At the BEEF-vdW on rev-vdW-DF2 geometries level, an ordered monolayer of the phosphonic acid C6H7O3P (R-PO(OH)2 → RPO3* + H2, R = phenyl) on bare Ag(111) (3.47 molecules per nm², 1 per cell) (remark: this kind of calculation missed its lab check; such changes were mostly too negative) shows a work function difference (coated minus uncoated) of 0.26 eV.
According to LAK on r2SCAN geometries, an In atom (bonded to 5 O and 1 H; to 6 O without the defect; 2.17 Å from the defect) at an O vacancy holding two H (charge 0; as two H on metals; the missing O was bonded to 1 In, 1 Ga and 2 Zn; nearest metals Zn at 1.9 Å, Zn at 2.0 Å, In at 2.2 Å, Ga at 2.3 Å and Ga at 3.6 Å) in amorphous indium gallium zinc oxide with an atomic ratio of In:Ga:Zn = 1:4:1 (remark: such values missed their lab check, which had only other elements; a learned potential made the glass; includes a lasting rearrangement of the glass) has a ¹¹⁵In C_Q of 334 MHz.
According to rev-vdW-DF2, As substituting for Si at the coincidence interface of B20 CoSi(001) with two sheets of graphene (area per solute 0.77 nm², commensurate at 4:15 surface cells, twist angle of 15°, in-plane strains of 0.8% and -3% in the graphene) (remark: not checked against measurements; an idealized interface, with no sites tried inside the graphene; the interface was relaxed in a higher electronic state) has a solute binding energy at the most stable site relative to a substitutional site in bulk CoSi, negative if bound of -1.42 eV.
According to LAK on r2SCAN geometries, an O atom (bonded to 2 In and 2 Zn; 2.77 Å from the defect) at interstitial H (charge -1; as H on metal; nearest metals Zn at 1.6 Å, Zn at 1.7 Å, Zn at 2.8 Å, Zn at 2.8 Å and Ga at 3.0 Å) in amorphous indium gallium zinc oxide with an atomic ratio of In:Ga:Zn = 2:1:3 (remark: such values missed their lab check; a learned potential made the glass; usually not the lowest form at this charge) has a ¹⁷O quadrupole coupling constant (C_Q) of -2.77 MHz.
According to hybrid DFT (HSE06), Si on Hf's site next to Y on Hf's site in HfSiO4 (I41/amd) (charge -2, spin 1/2, about C1 symmetry, nucleus: O with 2 Si at 1.65 to 1.70 Å and 1 Y at 2.39 Å, 1.7 Å from the atom with the most spin) has a local p-channel spin population (PAW-sphere projection) of 0.031 electrons.
According to hybrid DFT (HSE06), F on O's site in amorphous Ga-Zn oxide (Ga:Zn = 5:1) (at an O site originally bonded to Ga at 1.84 Å, Ga at 1.92 Å, Ga at 1.96 Å) (remark: a learned potential made the glass; not checked against measurements; one site in one model) has a Fermi level, counted upwards from the conduction band minimum, at which the ion takes two electrons and parts into a neutral O vacancy and a distant ion (charge +1) of 0.27 eV.
According to r2SCAN molecular dynamics, one impact of a neutral 25 eV Ar atom on α-cristobalite SiO$_2$(101), Si–H coverage 4.9 nm⁻² (normal incidence at 0 K, aimed 0.1 Å off the highest Si, the path missing an H 1.3 Å above the top by 0.68 Å and a top-level Si by 0.10 Å, z measured downward from the host's highest atom, negative above it) (remark: the total energy wasn't well conserved; one trajectory, not a mean) has a kinetic energy (KE) of the bombarding particle after 51.2 fs of 0.51 eV, a kinetic energy (KE) of the bombarding particle after 78.4 fs of 1.23 eV and a kinetic energy (KE) of the bombarding particle after 103.8 fs of 1.25 eV.
According to HSE06 on r2SCAN geometries, cubic BN (F-43m) doped with Se on 3.12% of the N sites (2.7×10²¹ cm⁻³) (periodic neutral impurities, r2SCAN lattice of the undoped host, spin-orbit coupling neglected) (remark: not checked against measurements) has an energy shift on doping of the lowest component of the split conduction band minimum of -0.636 eV, a spectral weight (split conduction band edge, lowest level) of 32 %, an energy shift on doping of the second-lowest component of the split conduction band minimum of -0.174 eV and a spectral weight of the second-lowest level of the split conduction band edge of 66 %.
According to DFT (r2SCAN), Sn-substituted InAlP$_2$ (P-4m2, 3.12% of Al atoms replaced, dopant density 3.4×10²⁰ cm⁻³) (ordered alloy, periodic dopants in charge state q = 0, undoped lattice parameters from r2SCAN, w/o SOC) (remark: not checked against measurements; its carriers are neither clearly free nor bound) has a change in VBM energy due to doping, with the host atom cores as reference of -0.012 eV, a band-unfolding weight of the VBM state of 99 %, a Sn contribution to the valence band maximum of 0.3 %, an exchange splitting of the valence band maximum (minority minus majority spin) of 0.006 eV, a host-core-aligned shift of the conduction band minimum (CBM) with doping of -0.016 eV and a spectral weight P$_{Km}$(k) of the conduction band edge state of 99 %.
According to DFT (r2SCAN), an O vacancy (charge +2) in amorphous indium gallium zinc oxide with an atomic ratio of In:Ga:Zn = 1:2:1 (remark: not checked against measurements; a learned potential made the glass; with the core hole its sign may differ; some sites aren't minima in HSE06; some sites include a lasting rearrangement of the glass) has a site-to-site 1σ variation in the initial-state O 1s CLS for 34 sites, each an average over O within 4 Å of the defect, relative to the same atoms without the defect of 0.12 eV.
At the CCSD(T)//ωB97X-D3(BJ) level, the gas-phase dissociative ionization e⁻ + OsO3F2 → OsO3F⁺ + F + 2 e⁻ (remark: not checked against measurements; some of this molecule's thresholds have a large triples correction) shows a reaction threshold energy from thermochemistry at 0 K of 12.55 eV.
At the r2SCAN molecular dynamics level, one impact of a neutral 25 eV Ar atom on fluorinated monoclinic HfO2(-111), with 18.3 F per nm², after adding 6.1 HF per nm² (incidence along the surface normal, impact parameter 1.12 Å with respect to H at 2.2 Å depth and 0.58 Å with respect to O at 2.9 Å depth, surface temperature 0 K, depth counted downward from the top host atom) (remark: the total energy wasn't well conserved; one trajectory, not a mean) shows a PE gain (t = 36.7 fs) of 0.93 eV, a PE gain (t = 42.7 fs) of 4.23 eV, a PE gain (t = 48.3 fs) of 7.99 eV, a PE gain (t = 81.4 fs) of 10.55 eV, a PE gain (t = 158.7 fs) of 14.33 eV and a PE gain (t = 224.4 fs) of 9.28 eV.
At the DLPNO-CCSD(T)/CBS//B3LYP-D4 plus ωB97M-V/SMD solvation level, Si–Si bond cleavage in the silicon cluster model SiH$_3$-SiH$_3$ by HF$_2$⁻ in aqueous solution (2 extra explicit H2O, [etchant] = 1 M, associative pathway) (remark: this method missed its lab check; the change with temperature is unreliable) shows a log10(k$_{Eyring}$/s⁻¹) per bond at 80 °C with 1 mol/L etchant of -4.2.
According to r2SCAN with semicore states, an O atom (bonded to 2 In and 1 Ga at 1.87 to 2.03 Å) in amorphous In-Ga-Zn oxide (In:Ga:Zn = 3:1:1) (defect-free, quenched sample 7) (remark: such values missed their lab check; a learned potential made the glass) has a ¹⁷O quadrupole coupling constant (C_Q) of 5.36 MHz.
At the r2SCAN on HSE06 geometries level, interstitial Ir in β-Si3N4 (P63/m) (charge +1, spin 1, about S6 symmetry, nucleus: N with 3 Si at 1.76 Å and 1 Ir at 2.46 Å, 2.46 Å from the atom with the most spin, mean of 6 alike) (remark: in a test radical the isotropic part was over 25% off the all-electron value) shows a ¹⁴N Fermi contact hyperfine constant of 10.4 MHz and a ¹⁴N dipolar HFCC A$_{dip}$ (A∥ = A$_{iso}$ + 2A_dip) of 2.10 MHz.
At the HSE06+D3(BJ) level, an O vacancy with added H near the interface of amorphous Al2O3 on monolayer WSe2 (1.7 Å into the amorphous Al2O3 from interface 1) (remark: one site in one model; the passivant doesn't stay bonded at the defect; its depth differs with its charge) shows a total spin moment in charge state +3 of 0.00 Bohr magnetons, a shortest bond length of the H atom, to O, charge state +3 of 0.976 Å and an IAO-based partial atomic charge on H at total charge +3 of 0.38 e.
According to HISS, Re on Ti's site in rutile TiO2 (P42/mnm) (net spin 2 μB at charge +1 and 3 μB at charge 0, in a metastable form at charge +1) (remark: depends on the cell's size; such values missed their lab check) has an E(q = +1, R$_{eq}$ of q = 0) − E(q = +1, R$_{eq}$ of q = +1) of 0.98 eV, a Huang–Rhys factor in charge state +1, starting from the geometry of charge state 0 of 14, an effective harmonic phonon energy of the q = +1 potential energy curve in the +1/0 configuration coordinate diagram of 62 meV, an E(q = 0, R$_{eq}$ of q = +1) − E(q = 0, R$_{eq}$ of q = 0) of 0.95 eV, a Huang–Rhys factor in charge state 0, starting from the geometry of charge state +1 of 14 and an effective harmonic phonon energy of the q = 0 potential energy curve in the +1/0 configuration coordinate diagram of 60 meV.
At the DFT (r2SCAN) level, a Zn atom (bonded to 3 O and 1 H; to 4 O without the defect; 1.67 Å from the defect) at an O vacancy holding one H (charge +1; as H on metal; the missing O was bonded to 2 Ga and 1 Zn; nearest metals Ga at 1.5 Å, Ga at 2.1 Å, Zn at 2.3 Å, Ga at 3.3 Å and Ga at 3.4 Å) in Ga-Zn-O in the amorphous phase (Ga:Zn at. ratio 1:1) (remark: not checked against measurements; a learned potential made the glass; without the cell's charged background, about 0.2 eV higher per unit of positive charge; with the core hole its sign may differ) shows an initial-state ΔBE(Zn 1s) vs. the Zn mean in the defect-free film of 0.68 eV and an initial-state ΔBE(Zn 1s) vs. the same atom without the defect of 0.65 eV.
At the HISS level, an N vacancy near the interface of Si3N4 on the polar faces of GaN (2.2 Å into the amorphous Si3N4 from interface 2, the N face, (000-1), of GaN against Si3N4, at a site bonded to 3 Si, Fermi level at the VBM of GaN, against N2 molecules) (remark: one site in one model; not converged with the cell's size; not checked against measurements) shows an E$_{form}$(q = +1) of -1.56 eV.
According to RPBE, P substituting for Si at the coincidence interface of tetragonal WSi$_2$(110) with N-terminated TiN(111) (0.71 nm² of interface per solute atom, surface cell ratio 4:9, relative rotation 0.2°, residual TiN strain 1.2% / 0.4%) (remark: not checked against measurements; an idealized interface, with no sites tried inside the TiN) has a solute binding energy at the most stable site relative to a substitutional site in bulk WSi$_2$, negative if bound of -0.71 eV.
At the r2SCAN on HSE06 geometries level, $\mathrm{S_{C}}$-$\mathrm{Ga_{Si}}$ in 4H-SiC (4H polytype, charge 0, spin 1/2, on the hexagonal site of C and the hexagonal site of Si, about C1 symmetry, nucleus: C with 4 Si at 1.84 to 1.89 Å, 1.84 Å from the atom with the most spin) (remark: may not be the lowest state of this charge; the cell is far too small for this state; sensitive to the k-mesh) shows an integrated spin magnetization in the atom's Voronoi volume of 0.015 electrons.
According to DFT-PBEsol, Ru solute at the Σ13(431)[$\bar{1}$11] symmetric tilt grain boundary of fcc Cu (taking the place of copper atoms, 1.02 solute atoms per square nanometre) (remark: the functionals differ on the solute's moment) has a magnetic moment of the Ru impurity of 0.00 Bohr magnetons.
At the r2SCAN+rVV10 level, the reaction Si-O + CH3OH → Si-OCH3 + H-O of one molecule with one Si-O bond in La$_2$Si$_2$O$_7$ in the amorphous state (bare glass, at a typical 1.64 Å Si–O bond, attacked Si bonded to 4 O, leaving O to 1 Si and 2 La at 95° and 118° to the bond) (remark: a learned potential made the glass) shows a partial charge of the attacked silicon from Bader analysis of 3.22 e and a QTAIM charge of the leaving O atom of -1.51 e.
According to hybrid DFT (HSE06), a $\mathrm{V_{O}}$ center in cubic Sc$_2$O$_3$ (Ia$\bar{3}$) (net spin moment: 0 μB for charge +2, 1 μB for charge +1) (remark: such barriers missed their lab check, and real ones can be far lower) has an activation barrier for capture of an electron at charge +2, Marcus model of 0.28 eV, a classical h⁺ capture barrier (CCD curve crossing, q$_{initial}$ = +1) of 1.34 eV and a Marcus barrier for valence-band hole capture by the +1 charge state of 1.17 eV.
At the HSE06-D3(BJ)//r2SCAN+rVV10 level, the reaction Si (adatom) + In (top layer) → Si (top layer) + In (adatom) (incorporation of an adatom) on unpassivated clean InAs(110) surface (periodic surface cell, 1.57 nm²) (remark: not checked against measurements) shows an incorporation energy (negative if favorable) of -1.04 eV.
At the rev-vdW-DF2 level, an ordered monolayer of the thiol C8H18S (R-SH → RS* + ½ H2, R = octyl) on pristine Al(111) (packing density 4.84 molecules/nm², 1 per supercell) (remark: this kind of calculation missed its lab check; such tilts were far too large) shows a chain tilt angle from the surface normal of 33 deg.
At the DD-r2SCAN level, a $\mathrm{W_{Al}}$ center in α-Al$_2$O$_3$ (net spin moment: 0 μB for charge -3, 1 μB for charge -4) (remark: one charge is never the lowest (negative U); a lower electronic state was found; an unsure charge correction; a lower state was found; such values missed their lab check) shows an E(q = -3, R$_{eq}$ of q = -4) − E(q = -3, R$_{eq}$ of q = -3) of 1.91 eV.
At the DD-PBE0 on HSE06 geometries level, a $\mathrm{Zr_{Ga}}$ center in As1 Ga1 (charge 0, spin 1/2, about D2 symmetry, nucleus: As with 4 Ga at 2.44 to 2.46 Å, 6.2 Å from the atom with the most spin, mean of 4 alike) (remark: the isotropic part lacks core polarization) shows a ⁷⁵As isotropic hyperfine coupling constant a$_{iso}$ of 8.92 MHz and a ⁷⁵As anisotropic hyperfine constant b (A∥ = a + 2b) of 0.73 MHz.
At the PBE0-D3(BJ)/SMD//B3LYP-D4 level, the aqueous reaction CH3C(O)OOH + H16GeO2Si9 (SMILES [OH][Ge]1([OH])[SiH]2[SiH2][SiH]3[SiH2][SiH]([SiH2]2)[SiH2][SiH]1[SiH2]3) → CH3COOH + H16GeO3Si9 (SMILES [OH][Ge]1([OH])[O][SiH]2[SiH2][SiH]3[SiH2][SiH]([SiH2]2)[SiH2][SiH]1[SiH2]3) (undissociated molecules at 1 mol/L in pure water, no explicit solvent) (remark: checked against only a few measurements) shows a Gibbs free energy change for the reaction at 25 °C of -411.4 kJ/mol.
According to transition-state theory on rev-vdW-DF2//r2SCAN+rVV10, the reaction N-H* + Si2Cl6 → N-Si(SiCl3)Cl2* + HCl (first ligand exchange; SiCl3 = trichlorosilyl) on NH$_2$/H-terminated Si(100)-(2×1) (one of each per dimer, all NH$_2$ on the same side of the dimer row) (slab area 1.18 nm² per cell) (remark: r2SCAN+rVV10 missed its lab check on barriers) has a base-10 logarithm of the forward reaction rate (s⁻¹ per vacant site) for the gaseous reactant at 1 Torr and 100 °C of 2.8, a base-10 logarithm of the forward reaction rate (s⁻¹ per vacant site) for the gaseous reactant at 1 Torr and 200 °C of 2.0, a base-10 logarithm of the forward reaction rate (s⁻¹ per vacant site) for the gaseous reactant at 1 Torr and 300 °C of 1.5 and a base-10 logarithm of the forward reaction rate (s⁻¹ per vacant site) for the gaseous reactant at 1 Torr and 400 °C of 1.1.
According to PBEsol on r2SCAN+rVV10 geometries, a free-standing (112) film of 8 cation layers cut from tetragonal (P42/nmc) Hf0.5Zr0.5O2 (indexed on a 3.6 × 3.6 × 5.2 Å cell, Hf and Zr in alternate planes, with 1 NH3 taken up on each face per 37 Å² cell) (remark: not checked against measurements; it may have no barrier to the lower form; sensitive to the arrangement of H; only metastable) has a magnitude of the vacuum-level step across the film of 0.15 eV.
At the ωB97M-V/SMD//B3LYP-D4 level, aqueous H$_2$O$_2$ oxidation, with HCl participating, of the Ge–Si bond in a cluster mimicking SiGe (Ge(SiH$_3$)$_2$(OH)-SiH$_3$) (3 additional explicit water molecules, 1 M preassociated etchant, stepwise oxidation) (remark: this method missed its lab check) shows a relative Gibbs energy of the post-reaction complex (25 °C, separated reactants as zero) of -442.2 kJ/mol.